Computed values

| crystal | space group | case | theory | remark | result |
|---|---|---|---|---|---|
| diamond cubic silicon | - | Sn_{Si}–Cu_{i} pair, charge 0, spin 1/2, about C2v symmetry, nucleus: Sn with 4 Si at 2.53 to 2.59 Å and 1 Cu at 2.77 Å, part of the defect, 2.77 Å from the atom with the most spin | HSE | probably depends on the cell's size; the isotropic part lacks core polarization | smallest-magnitude principal value of the ¹¹⁹Sn hyperfine tensor -241 MHz; A(¹¹⁹Sn) principal value (middle in magnitude) -244 MHz; largest-magnitude principal value of the ¹¹⁹Sn hyperfine tensor -247 MHz |
| bare Ir(111) | - | Si atom (in a molecule with no bond to the surface; bonded to 3 H and N) of intact adsorbed SiH3(NiPr2), coverage 0.98 per nm² | r2SCAN ΔSCF on r2SCAN+rVV10 geometries | its lab check passed, but had no case like this; at best metastable, as a reacted form is lower; the hole is probably overscreened in this small cell | Si 2p3/2 BE (vs. E_F, one-point calibration to experiment) 100.54 eV |
| Mo at the Cu(111)/TaN(0001) coincidence interface with N-terminated WC-type TaN | - | solute coverage 1 atom per 0.66 nm², 4:3 coincidence cell, 30° rotation, TaN strained -0.6% and -0.6% | GGA-PBEsol | the same calculation in r2SCAN missed its lab check; an idealized interface, with no sites tried inside the TaN; the two sides sheared, so it depends on the coverage; the fracture surfaces are metastable | Rice-Wang strengthening energy per solute atom (positive = strengthening, negative = embrittling), solute remaining on the Cu surface 2.25 eV |
| an extra Ag atom in amorphous Ga2O3 | - | Fermi level at mid-gap | r²SCAN | not checked against measurements; a learned potential made the glass | equilibrium charge state 1 e |
| InCp adsorbed on bare wurtzite ZnO(10-10) | - | molecularly adsorbed at 0.75 per nm² | r2SCAN+rVV10 | partly dissociated, with a bond stretched by over 18% | adsorbate deformation energy 1.39 eV |
| amorphous In-Ga-Zn-O (In:Ga:Zn = 1:3:6) | - | O atom (bonded to 1 In, 1 Ga and 2 Zn; 3.57 Å from the defect) at an O vacancy (charge 0; the missing O was bonded to 4 Zn; nearest metals Zn at 1.6 Å, Zn at 1.8 Å, Zn at 1.9 Å, Zn at 2.6 Å and Ga at 3.5 Å) | LAK on r2SCAN geometries | such values missed their lab check; a learned potential made the glass | ¹⁷O quadrupole coupling C_Q (eQV_zz/h) -3.47 MHz |
| α-cristobalite SiO2(101) surface with a single-silanol density of 4.9 nm⁻² | - | reaction O-VO(OiPr)2* + H → O-VO(OiPr)(OCMe2)* + H2 (hydrogen abstraction by a radical; following O-H* + VO(OiPr)3 → O-VO(OiPr)2* + iPrOH; the grafted V is bonded to one O of the surface), slab model with a 1.63 nm² lateral cell | RPBE//r2SCAN+rVV10 | not checked against measurements | precursor-state adsorption energy before reaction (negative = bound) 0.08 eV; reaction energy from separated reactants to separated products -1.03 eV; ΔE_rxn from the separated reactants to the separated products, at the most favourable site found -0.96 eV; reaction energy from separated reactants to adsorbed products, before desorption -1.02 eV; product desorption energy -0.01 eV |
| surface reaction O3(ads) → O2(ads) + O(ads) on Cp-covered Rh(111) (1.3 Cp nm⁻²) | - | slab area 1.57 × 10⁻¹⁴ cm² per cell | r2SCAN+rVV10//rev-vdW-DF2 | the same calculation in rev-vdW-DF2 missed its lab check on clean surfaces' barriers; no saddle, as the path falls straight to the products; the slab's lower magnetic state isn't used; a reactant or product has no intact minimum | maximum energy along the proposed path relative to the separately adsorbed products 2.39 eV; apparent barrier along the proposed path, referenced to the gas-phase reactant -3.58 eV |
| monoclinic zirconia | P21/c | In_{Zr} defect, charge 0, spin 1/2, about C1 symmetry, nucleus: O with 2 Zr at 2.09 to 2.13 Å and 1 O at 2.33 Å, with the most spin | DD-PBE0 on HSE06 geometries | a lower, rearranged state exists | Fermi contact hyperfine coupling a_iso of ¹⁷O -42.4 MHz; A_dip(¹⁷O) (A∥ = A_iso + 2A_dip) -98.0 MHz; electric quadrupole interaction constant eQV_zz/h of O-17 -11.7 MHz; atomic spin population (Voronoi partitioning) 0.634 electrons |
| Ni-terminated δ-Ni2Si(100) with Pd substituted for one Si atom 3.5 Å below the surface | - | indexed with b < a < c | RPBE on rescaled rev-vdW-DF2 geometries | the same calculation in rev-vdW-DF2 missed its lab check on pure metals; the clean slab may be magnetic | substitutional energy of Pd at the Si site (μ_Pd and μ_Si from the pure solids) 2.09 eV |
| a Ge dangling bond (backed by two O and one Ge) near the interface of GeO2 on Ge(001) (model 2) | - | 1.1 Å into the amorphous GeO2 from interface 1, total charge 0, reaction: Ge-H + HF → Ge-F + H2 | HISS | one path at one site in one model; not checked against measurements | E_TS − E_IS 1.82 eV; backward barrier 1.41 eV; reaction energy 0.41 eV |
| complex of Ru(CH3)2Cl2 with Al(CH3)2Cl formed when Ru(CH3)Cl3 and Al(CH3)3 exchange ligands in the gas phase | - | spin multiplicity 1 | ωB97M-V//ωB97X-D3(BJ) | not checked against measurements; a ground state's spin is unsure | relative enthalpy at 298 K (vs. separated reactants) -210.3 kJ mol⁻¹ |